Calculated properties

Task: estimate the r2SCAN+rVV10 result for Al substituting for Zr at the 180° domain wall on (100) in ferroelectric orthorhombic (Pca2_1) ZrO₂ (tetragonal order parameter of equal sign on both sides, polar layers in registry, charge q = -1, defect at (0, 0, 0) referred to the nonpolar parent cell, 51 Å² of wall per defect, wall moves by O shifting within its tetrahedral cation cage) (remark: not checked against measurements; the fixed cell favours places midway through a step; depends on the cell's width; uncorrected for its images' field, which can attract the wall).
Answer: ΔE_barrier for the DW to pass the defect, overall, easier direction 0.333 eV and maximum cumulative energy rise as the domain wall passes the defect, harder direction 0.344 eV

Q: What does r2SCAN+rVV10 give for an Mg_Al + V_N complex at the (11-20)-plane 180° domain wall in wurtzite AlN (IDB in the armchair configuration, complex in the +2 charge state occupying (0.333, 0.667, 0) and (-0.333, 0.333, 0) of the nonpolar parent structure, one every 107 Å² of wall, wall moves with no bowing or kinks allowed) (remark: not checked against measurements; uncorrected for its images' field, which can attract the wall)?
A: The ΔE_barrier for the DW to pass the defect, overall, easier direction is 2.363 eV and the maximum cumulative energy rise as the domain wall passes the defect, harder direction is 2.578 eV.